Q: What does hybrid DFT (HSE06) give for a two-dimensional crystal of GeSb2SeTe3 in R3m (layer number N = 1) (remark: doubtful)?
A: The electron affinity is 5.02 eV.

Q: What does DFT (LDA) give for the (11-20) surface of CaHfNP in R3m (3.5 Å film)?
A: The electron affinity is 2.76 eV.